Calculated properties

At the ωB97M-V/SMD//B3LYP-D4 level, H3PO4-assisted hydrolysis of the Si–N bond in the silicon nitride cluster model Si(OH)3-NHSi(NH2)3 in aqueous solution (1 M etchant, 3 more waters treated explicitly, associative channel) (remark: this method missed its lab check) shows a Gibbs energy of the reactant complex relative to the separated reactants (25 °C) of -24.3 kJ/mol, a Gibbs energy of the first transition state relative to the separated reactants (Si-O forms, 25 °C) of 23.6 kJ/mol, a Gibbs energy of the first intermediate relative to the separated reactants (adduct, 25 °C) of 19.9 kJ/mol, a Gibbs energy of the second intermediate relative to the separated reactants (adduct, 25 °C) of 39.4 kJ/mol, a Gibbs energy of the third transition state relative to the separated reactants (H transfer, 25 °C) of 41.4 kJ/mol and a Gibbs energy of the third intermediate relative to the separated reactants (adduct, 25 °C) of 12.1 kJ/mol.

According to LC-ωPBE-D3(BJ)/SMD//B3LYP-D4, the wet-etch step in which aqueous OH⁻ breaks the Mo-O bond of the MoO3 cluster model MoO2(OH)-OMoO2OH (no further explicit solvent waters, etchant at 1 M, hydrolysis pathway) (remark: this method missed its lab check; includes the metal's uptake of water; the metal may hold too few waters; with so few waters the separated reactants lie too high, so the etchant seems too reactive; forms with a further bridge, which can be much lower, were left out) has a Gibbs energy of the reactant complex relative to the separated reactants (25 °C) of -137.1 kJ/mol, a Gibbs energy of the transition state relative to the separated reactants (Mo-O breaks, 25 °C) of -115.0 kJ/mol and a Gibbs energy of the product complex relative to the separated reactants (25 °C) of -116.5 kJ/mol.

According to LC-ωPBE-D3(BJ)/SMD//B3LYP-D4, aqueous-phase scission of the titanium–oxygen bond in Ti(OH)3-OTi(OH)3 (a molecular model for TiO2) by H3PO4 (with 2 extra explicit water molecules and 1 M etchant, route where the new group first attaches to the metal) (remark: this method missed its lab check; includes the metal's uptake of water; the metal may hold too few waters; forms with a further bridge, which can be much lower, were left out) has a Gibbs energy of the reactant complex relative to the separated reactants (25 °C) of -21.7 kJ/mol, a Gibbs energy of the first transition state relative to the separated reactants (Ti-O forms, 25 °C) of -19.4 kJ/mol, a Gibbs energy of the intermediate relative to the separated reactants (with the bond whole and a new group other than water on the metal, 25 °C) of -42.3 kJ/mol, a Gibbs energy of the second transition state relative to the separated reactants (Ti-O breaks, 25 °C) of 8.1 kJ/mol and a Gibbs energy of the product complex relative to the separated reactants (25 °C) of -13.4 kJ/mol.

At the LC-ωPBE-D3(BJ)/SMD//B3LYP-D4 level, the oxidation of SiF3-H at the Si-H bond by aqueous H2O2 in the presence of HCl (3 more explicit waters, c(etchant) = 1 mol/L, etchant preassembled, oxidation in multiple steps) (remark: this method missed its lab check) shows a Gibbs energy of the reactant complex relative to the separated reactants (25 °C) of 29.4 kJ/mol, a Gibbs energy of the intermediate relative to the separated reactants (adduct, 25 °C) of 45.0 kJ/mol, a Gibbs energy of the second transition state relative to the separated reactants (Si-O forms, H-O forms, Si-H breaks, O-O breaks and H transfer, 25 °C) of 111.5 kJ/mol and a Gibbs energy of the product complex relative to the separated reactants (25 °C) of -435.3 kJ/mol.

According to r2SCAN-D4/SMD//B3LYP-D4, the splitting of the Ge-Ge bond by HF under aqueous conditions in the GeH2(GeH3)-GeH3 cluster representing germanium (1 extra explicit H2O, etchant concentration 1 mol/L, direct, adduct-free) (remark: this method missed its lab check) has a Gibbs energy of the reactant complex relative to the separated reactants (25 °C) of 24.9 kJ/mol, a Gibbs energy of the transition state relative to the separated reactants (Ge-F forms, Ge-Ge breaks and H transfer, 25 °C) of 189.5 kJ/mol and a Gibbs energy of the product complex relative to the separated reactants (25 °C) of 30.7 kJ/mol.

At the PBE0-D3(BJ)/SMD//B3LYP-D4 level, aqueous-phase scission of the indium–oxygen bond in InCl2(H2O)-OIn(OH)2(H2O) (a molecular model for In2O3) by H3PO4 (with 3 extra explicit water molecules and 1 M etchant, route where the new group first attaches to the metal) (remark: this method missed its lab check; includes the metal's uptake of water; the metal may hold too few waters; forms with a further bridge, which can be much lower, were left out) shows a Gibbs energy of the reactant complex relative to the separated reactants (25 °C) of -50.6 kJ/mol, a Gibbs energy of the intermediate relative to the separated reactants (with the bond whole and a new group other than water on the metal, 25 °C) of -77.8 kJ/mol, a Gibbs energy of the second transition state relative to the separated reactants (In-O breaks and H transfer, 25 °C) of -54.5 kJ/mol and a Gibbs energy of the product complex relative to the separated reactants (25 °C) of -66.9 kJ/mol.

At the ωB97M-V/C-PCM//B3LYP-D4 level, H2O2-mediated Ge–O bond scission in the SiGe model cluster Ge(SiH3)3-OH in water without cleavage of the etchant's O–O bond (direct mechanism with no adduct intermediate, 3 additional explicit waters, etchant concentration 1 mol/L) (remark: this method missed its lab check) shows a Gibbs energy of the reactant complex relative to the separated reactants (25 °C) of 18.3 kJ/mol, a Gibbs energy of the transition state relative to the separated reactants (Ge-O forms, Ge-O breaks and 4 H transfers, 25 °C) of 107.3 kJ/mol and a Gibbs energy of the product complex relative to the separated reactants (25 °C) of 16.9 kJ/mol.

According to PBE0-D3(BJ)/SMD//B3LYP-D4, the aqueous cleavage of the Si-N bond of Si(OH)3-NH2 (a cluster model of silicon nitride) by H3PO4 (no further explicit waters, etchant at 1 mol/L, associative path) (remark: this method missed its lab check) has a Gibbs energy of the reactant complex relative to the separated reactants (25 °C) of -24.2 kJ/mol, a Gibbs energy of the first transition state relative to the separated reactants (Si-O forms, 25 °C) of -13.1 kJ/mol, a Gibbs energy of the intermediate relative to the separated reactants (adduct, 25 °C) of -43.0 kJ/mol, a Gibbs energy of the second transition state relative to the separated reactants (Si-N breaks, 25 °C) of -18.7 kJ/mol and a Gibbs energy of the product complex relative to the separated reactants (25 °C) of -86.6 kJ/mol.